Crystal & System & Theory & Remark & Transition level above valence band of amorphous Al2O3 (+2/0) [eV] \\
\hline
oxygen vacancy (V_O) close to the interface between amorphous Al$_{2}$O$_{3}$ and amorphous SiO$_{2}$ & 1.2 Å from interface 1 on the amorphous Al$_{2}$O$_{3}$ side & HISS & one site in one model; a nearby site is lower; a lower state of another sort isn't counted; includes a wider rearrangement of the stack; a lower structure may be missing; the same calculation in HSE06 missed its lab check & 4.29 \\